Computed values

Hf2CSi (11-20) surface [P63/mmc, #194], 8.1 Å thick film / DFT-r2SCAN (remark: doubtful) / DOS within ~0.2 eV of EF 0.530 states/eV per atom
AlCo2W [P4/mmm, #123] / WC / DOS within ~0.2 eV of EF 0.455 states/eV per atom / average Fermi velocity 3.969 10⁵ m/s
Ga5NiSc6 (010) surface [Cmmm, #65], 13.9 Å thick film / DFT-r2SCAN / DOS within ~0.2 eV of EF 0.557 states/eV per atom
AuIr2La3Mg3 (10-10) surface [P-62m, #189], 6.5 Å thick film / vdW-DF-cx / DOS within ~0.2 eV of EF 0.667 states/eV per atom
BaCaIrGa [R3m], (11-20) surface, 6.5 Å film / DFT (LDA) / DOS within ~0.2 eV of EF 0.722 states/eV per atom
WTiN2 (11-20) surface [P3m1, #156], 4.6 Å thick film / DFT-r2SCAN / DOS within ~0.2 eV of EF 0.372 states/eV per atom
Y6P5As (010) surface [C2/m, #12], 17.9 Å thick film / DFT-r2SCAN / DOS within ~0.2 eV of EF 0.139 states/eV per atom
Al2Cr2V3 (11-20) surface [R-3m, #166], 10.5 Å thick film / DFT-PBEsol / DOS within ~0.2 eV of EF 1.008 states/eV per atom / spin polarisation in the vicinity of the Fermi level 8.24 % / highest spin magnetic moment among all atomic sites 1.553 μB